Computed values

- InNiPt2 in C2/m, monoclinic: LDA mean bond length between the In site and its 12 nearest neighbours 2.771 angstrom
- In2Cu3Ag3 in Pm, monoclinic: PBE mean bond length between the In site and its 12 nearest neighbours 2.891 angstrom